DFT results

With DFT (LDA), we obtain for rhombohedral Al4PtCo3 in R3, No. 146 a theoretical energy gap of 0.0 eV.

With HSEsol, we obtain for a two-dimensional structure of monoclinic MoWSTe3 in P2_1/m, No. 11 (1 layer) (remark: doubtful) an ionisation energy of 5.6 eV.

With WC, we obtain for orthorhombic PtCoFe6 in Pmmm, No. 47 a density of electronic states g(E) within roughly 0.4 eV on either side of the Fermi level of 0.779 states/eV per atom, a spin polarization around the Fermi energy of -40.67 % and a maximum site-projected spin moment of 2.781 μ_B.

Calculations on rock-salt AlAs in Fm-3m, No. 225 with DFT-PBEsol yield a density of electronic states g(E) within roughly 0.4 eV on either side of the Fermi level of 0.378 states/eV per atom.

With DFT-r2SCAN, we obtain for the (110) surface of PdCuZnAl in F-43m (8.4 Å film) a surface energy of 1.4 J/m2.

Calculations on trigonal Hf3C2N in P-3m1, No. 164 with DFT (LDA) (remark: doubtful: it includes the strain energy of another functional's geometry) yield an enthalpy of formation of -1.5 eV/atom.

Calculations on hexagonal PdZr6Se2 in P-62m, No. 189 with PET-MAD-S 1.6 (machine-learned potential) (remark: without LO-TO splitting) yield a maximum zone-center phonon frequency (no LO-TO splitting) of 214 1/cm.

With DFT-r2SCAN, we obtain for the (010) surface of CeCoC2 in Cc (10.4 Å film) an average distance from each atom to its closest neighbor of 1.806 Å, a z_max − z_min of the slab's atomic positions of 9.060 Å and a shortest interatomic distance of 1.350 Å.

With DFT-PBEsol, we obtain for a (010)-oriented monoclinic Sn6SSe5 surface in C2/m, No. 12 (6.3 Å film) a surface energy of 0.5 J/m2.

With DFT-r2SCAN, we obtain for the point defect Mg(Sc) in orthorhombic ScNaP2S6 in Fdd2, No. 43 (1 in 4) a net spin magnetization integrated over the cell of 1 μ_B and a maximum site-projected spin moment of 0.065 μ_B.

With DFT-PBEsol, we obtain for a (11-20)-oriented rhombohedral Zn5Se3Te2 surface in R3m, No. 160 (8.2 Å film) a surface energy of 0.3 J/m2.

With HSEsol, we obtain for a (10-10) film of Pd2Ga2Al (about 11 Å thick (on the ordered crystal's own axes), with Zn for the outermost Ga) an E_vac − EF of 4.4 eV.

Calculations on the neutral point defect V(S) (next to 1 Nb and 2 Sn) in monoclinic Nb2HfSnS8 in P2/m, No. 10 (24-atom cell, from the pure elements) with rev-vdW-DF2 (remark: doubtful: it includes the strain energy of another functional's geometry) yield a defect formation energy of 0.8 eV.

With DFT-PBEsol, we obtain for a (010)-oriented monoclinic CaRb2Br4 surface in C2/m, No. 12 (10.8 Å film) an ionisation energy of 5.9 eV.

Calculations on InGaSSe in P3m1 with r2SCAN+D3(BJ) yield an atomic volume of 25 Å^3/atom.

With DFT-PBEsol, we obtain for the point defect Nb(Zn) in rhombohedral ZnGaInO4 in R3m, No. 160 (1 in 4) (remark: doubtful) a ΔE_sub of 0.6 eV.

With DFT-PBEsol, we obtain for trigonal In4Ag6Sr in P3, No. 143 a density of electronic states g(E) within roughly 0.4 eV on either side of the Fermi level of 0.387 states/eV per atom.

Calculations on Ta4GaTe2Se2S4 in Imm2 with PET-MAD-S 1.6 (machine-learned potential) yield an enthalpy of formation of -0.9 eV/atom.

Calculations on the neutral point defect V(Se) (site 3 of 3) in monoclinic Ga2Se3 in C2/m, No. 12 (30-atom cell, Ga-rich) with MACE-MPA-0+D3(BJ) (machine-learned potential) yield a defect formation energy of 0.7 eV.

Calculations on a (110)-oriented tetragonal PtSnO4 surface in I4_1md, No. 109 (4.6 Å film) with DFT-r2SCAN yield a surface energy of 1.7 J/m2.

With DFT-PBEsol, we obtain for a (100)-oriented monoclinic InCdCsP2 surface in C2/m, No. 12 (20.5 Å film) a surface energy of 0.3 J/m2.

With PET-OMat-S (machine-learned potential), we obtain for Zr2Hf4SeS in Amm2 an atomic volume of 20 Å^3/atom.

Calculations on a (110)-oriented orthorhombic WTi surface in Cmme, No. 67 (5.1 Å film) with DFT-r2SCAN yield a density of electronic states g(E) within roughly 0.2 eV on either side of the Fermi level of 1.377 states/eV per atom.

Calculations on monoclinic W2O3I4 in C2/m, No. 12 with PBEsol0 yield a theoretical energy gap of 0.7 eV.